| Crystal | Case | Theory | Remark | Result |
|---|---|---|---|---|
| gas-phase EI fragmentation CF2=CH + e⁻ → [H]⁺ + CF2C + 2e⁻ | parent molecule: 2,2-difluorovinyl radical | CCSD(T)//ωB97X-D3(BJ) | not checked against measurements | 0 K thermochemical threshold energy 17.89 eV |
| [Ce(OH)3(H2O)4]+ in water | pent. bipyramidal, mult. = 1 | B3LYP-D4/C-PCM with no outer waters | - | bond distance d(O–H) for the H with the most positive atomic charge 0.971 Å; zero-point vibrational energy 337.5 kJ/mol; coordination number of Ce 7 |
| the gas-phase reaction Sn(OEt)4 + NH3 → Sn(NH2)(OEt)3 + EtOH | - | PBE0-D3(BJ) | - | magnitude of the imaginary frequency at the transition state 1102 1/cm; length of the N-H bond being cleaved at the first-order saddle point 1.273 Å; length of the Sn-O bond being cleaved at the first-order saddle point 2.197 Å; d(O-H) of the forming bond in the transition state 1.224 Å; d(Sn-N) of the forming bond in the transition state 2.145 Å |
| monoclinic HfO2 | Hf-site Al complexed with H in an interstitial position, charge-state-specific ground-state geometry | DD-r2SCAN | not checked against measurements | (0/2-) level relative to the valence band maximum 4.91 eV; pressure dependence of the (0/-2) level above EV, d(ET − EV)/dP 9 meV/GPa; pressure coefficient of EC − ε(0/-2) -1 meV/GPa |
| isolated Fe atom on suspended pristine single-layer h-BN | - | rev-vdW-DF2 on r2SCAN+rVV10 geometries | not checked against measurements; assumes that the spin changes freely | through-sheet diffusion barrier from where the atom lands 4.62 eV |
| cubic BAs | H in an interstitial position, charge-state-specific ground-state geometry | DFT-HSE06 | not checked against measurements | change in charged-state formation energy at EF = VBM, q = -1, hydrostatic ΔV/V = -1.5% 87 meV; change in charged-state formation energy at EF = VBM, q = -1, hydrostatic ΔV/V = +1.5% -87 meV; change in defect formation energy at -2% biaxial strain in the (001) plane, most favorable orientation, charge state -1, Fermi level at the VBM 58 meV; change in defect formation energy at +2% biaxial strain in the (001) plane, most favorable orientation, charge state -1, Fermi level at the VBM -380 meV; change in defect formation energy at -1% strain under uniaxial stress along [110] for charge state -1, most favorable orientation, Fermi level at the VBM -52 meV; change in defect formation energy at +1% strain under uniaxial stress along [110] for charge state -1, most favorable orientation, Fermi level at the VBM -119 meV |
| [Bi(C4H4O6)(H2O)5]+ in water | distorted pentagonal bipyramidal, singlet, ligand bound by 1 alcohol O and 1 carboxyl O, protonated at alcohol O and carboxyl O; ligand, in any protonation state: L-tartrate | ωB97M-V/SMD//B3LYP-D4 with no outer waters | - | highest occupied molecular orbital (HOMO) energy -9.841 eV; E(LUMO) (may correspond to a diffuse state) 0.574 eV; ΔG_solv (implicit solvent) -422.1 kJ/mol; dipole moment μ about the centre of mass 14.65 D |
| gas-phase ligand exchange Ru(CH3)Cp(CO)2 + AlH3 → RuH(CH3)(CO)2 + AlH2Cp | - | ωB97M-V//ωB97X-D3(BJ) | not checked against measurements | ΔHTS (298 K, singlet, step 1 of 2, vs. separated reactants) 46.2 kJ/mol |